DFT results

Formula; System; Functional; TS bond length of the new H-C bond [angstrom]; Saddle-point distance R(O···H) of the bond broken in the reaction [angstrom]; Saddle-point distance R(Ga···C) of the bond broken in the reaction [angstrom]; Lower bound on the imaginary barrier frequency ω‡ [cm⁻¹]
hydroxylated m-HfO₂(1̄11) with 2.3 terminal and 2.3 bridging OH per nm²; "reaction O-H* + O-GaMe2* → (O)2GaMe* + CH4 (later ligand exchange; following O-H* + GaMe3 → O-GaMe2* + CH4; the grafted Ga is bonded to one O and one OH of the surface), A_cell = 1.31 nm²"; r2SCAN+rVV10; 1.41; 1.28; 2.23; 1412